DFT results

We ran r2SCAN on a Zn atom (bonded to 5 O; to 4 O without the defect; 2.58 Å from the defect) at interstitial H (charge -1; as a hydroxyl; nearest metals Ga at 2.4 Å, Ga at 2.4 Å, Zn at 2.6 Å, Zn at 3.1 Å and Zn at 3.1 Å) in InGaZnO₄ in the amorphous phase (remark: such values missed their lab check; a learned potential made the glass; metals trap two of the electrons, and in HSE06 such forms are almost never as stable as charge +1; includes a lasting rearrangement of the glass) and found that its ⁶⁷Zn NMR quadrupolar coupling parameter C_Q is 12.7 MHz and its electric-field-gradient (EFG) asymmetry η is 0.70.